First-principles data

r2SCAN+rVV10 predicts that hexagonal antiperovskite Ba3SbN [P63/mmc] has an energy of formation of -1.1 eV/atom. r2SCAN+rVV10 gives Be(BF4)F [I2_12_12_1, No. 24] an energy of formation of -3.2 eV/atom. r²SCAN predicts that ThPtGe [P6_3/mmc, No. 194] has an energy of formation of -1.2 eV/atom. r2SCAN+rVV10 gives NaMgCl3 [R3c, No. 161] an energy of formation of -2.2 eV/atom.